With PBEsol ΔSCF on r2SCAN+rVV10 geometries, we obtain for a surface Ni atom (bonded to 5 Si, and to Cl of the adsorbate; level with the adsorbate-free surface's top heavy atom) beside reacted SnCl4 (split into Cl2Sn (on Ni and Si) and 2 × Cl (on Si)) on bare (010) surface of NiSi (space group Pnma, b < a and b < c) (coverage 0.89 × 10¹⁴ cm⁻²) (remark: its lab check passed, but had no case like this; the thin slab distorts; the surface is metastable, as it has a lower form; other products may be lower) a binding energy offset of the nickel 2p3/2 photoemission peak from the substrate's own peak of -1.14 eV.